Calculated properties

B interstitial at the (112)[1-10] symmetric tilt GB in C11b MoSi2, 1 solute atom per 0.82 nm²
functional: RPBE
remark: not checked against measurements
E_seg at the most stable site, relative to a bulk MoSi2 interstitial site (negative = bound): -1.37 eV